Hf4NiPd7Pb4 (space group P-43m) by r2SCAN+rVV10 -> D(E) averaged from about 0.4 eV below to about 0.4 eV above EF 0.402 states/eV per atom
Hf4GaSe8 (space group F-43m, #216) by HSE12 -> D(E) averaged from about 0.4 eV below to about 0.4 eV above EF 0.312 states/eV per atom
La3Ni2Sn7 (space group Cmmm, #65) by DFT (PBEsol) -> D(E) averaged from about 0.4 eV below to about 0.4 eV above EF 0.418 states/eV per atom
CuTaNbSb3 (space group I212121) by DFT (PBEsol) -> D(E) averaged from about 0.4 eV below to about 0.4 eV above EF 0.546 states/eV per atom
Ta2RhAuCo2Cd2 (space group P-4m2, #115) by DFT (PBEsol) -> D(E) averaged from about 0.4 eV below to about 0.4 eV above EF 0.618 states/eV per atom, spin polarisation near the Fermi level 0.94 %, largest atomic spin magnetic moment 1.044 μ_B
PdCuIn (space group P-6m2), on the lattice of AgCuIn by LDA (VWN) -> D(E) averaged from about 0.4 eV below to about 0.4 eV above EF 0.370 states/eV per atom
Co4CuSe8 (space group F-43m), +2.4% uniaxial strain along [001], other dimensions held by DFT (PBEsol) -> D(E) averaged from about 0.4 eV below to about 0.4 eV above EF 0.573 states/eV per atom, energy relative to the unstrained structure 2.922 meV/atom, axial stress under uniaxial loading (tensile positive) 2.198 GPa
Al3B3Sb4As2 (space group P3m1, #156) by MS2 -> D(E) averaged from about 0.4 eV below to about 0.4 eV above EF 0.085 states/eV per atom
LiNbCoAl (space group P4/nmm, #129) by DFT (PBEsol) -> D(E) averaged from about 0.4 eV below to about 0.4 eV above EF 0.690 states/eV per atom, energy per atom referenced to the F-43m atomic arrangement 235.9 meV/atom
Ba4TiRu3O12 (space group R-3m), at 2.5 GPa by AM05 -> D(E) averaged from about 0.4 eV below to about 0.4 eV above EF 0.474 states/eV per atom, spin polarisation near the Fermi level -11.35 %, largest atomic spin magnetic moment 0.665 μ_B
Cu2Sn2Te3 (space group P2_1/c, #14), P = 1 GPa by TM -> D(E) averaged from about 0.4 eV below to about 0.4 eV above EF 0.296 states/eV per atom
IrAlO4 (space group I4_1md, #109), P = 7.5 GPa by DFT (PBEsol) -> D(E) averaged from about 0.4 eV below to about 0.4 eV above EF 0.315 states/eV per atom
NbV7B8 (space group C2, #5) by v2-sregTM -> D(E) averaged from about 0.4 eV below to about 0.4 eV above EF 0.356 states/eV per atom
ZrTaNbWS8 (space group Cm, #8) by optB88-vdW -> D(E) averaged from about 0.4 eV below to about 0.4 eV above EF 0.525 states/eV per atom
WCu3Al2 (space group P6_3/mmc, #194) by WC -> D(E) averaged from about 0.4 eV below to about 0.4 eV above EF 0.462 states/eV per atom
Al8SiCN4S2 (space group Amm2, #38), -4.5% [100] uniaxial strain by DFT (PBEsol) -> D(E) averaged from about 0.4 eV below to about 0.4 eV above EF 0.137 states/eV per atom, energy relative to the unstrained structure 11.62 meV/atom, axial stress under uniaxial loading (tensile positive) -5.462 GPa
La3TiSb5 (space group P6_3/mcm, #193), -1% [11-20] uniaxial strain by DFT (PBEsol) (remark: doubtful) -> D(E) averaged from about 0.4 eV below to about 0.4 eV above EF 0.452 states/eV per atom, energy relative to the unstrained structure 0.678 meV/atom
CrCo2 (space group Pnma), on the lattice of CrRh2 by TM (remark: doubtful: the cells may be in different spin or electronic states, so their differences needn't come from the stated change) -> D(E) averaged from about 0.4 eV below to about 0.4 eV above EF 1.291 states/eV per atom
NiSi2P3 (space group Cc) by DFT-LDA -> D(E) averaged from about 0.4 eV below to about 0.4 eV above EF 0.369 states/eV per atom
Sb4Al3PAs6 (space group R3m) by r2SCAN-L -> D(E) averaged from about 0.4 eV below to about 0.4 eV above EF 0.129 states/eV per atom
La4OsRhFe2Si8 (space group Cm), +1.5% biaxial strain in the (001) plane, other dimensions held by optPBE-vdW -> D(E) averaged from about 0.4 eV below to about 0.4 eV above EF 0.557 states/eV per atom, energy relative to the unstrained structure 6.974 meV/atom, direction-averaged in-plane stress σip (positive for tension) 3.888 GPa
VW3S4Te4 (space group P3m1, #156) by DFT (PBEsol) -> D(E) averaged from about 0.4 eV below to about 0.4 eV above EF 0.464 states/eV per atom, spin polarisation near the Fermi level -1.30 %
NiFeSb2O8 (space group Cmmm, #65) by DFT (PBEsol) -> D(E) averaged from about 0.4 eV below to about 0.4 eV above EF 0.327 states/eV per atom, spin polarisation near the Fermi level -35.43 %, largest atomic spin magnetic moment 1.581 μ_B
ZrNbMo2N4 (space group P-3m1, #164) by DFT (PBEsol) (remark: doubtful: the average over energy may be far from the value at the Fermi level itself, and can even change the other way) -> D(E) averaged from about 0.4 eV below to about 0.4 eV above EF 0.484 states/eV per atom